First-principles data

Ca2Cu4SiGe [P-3m1], Zn substituting for Cu (next to 3 Cu and 3 Si), 1 in 16; r2SCAN+SOC (remark: doubtful: it includes the strain energy of another functional's geometry); substitution energy: 0.14 eV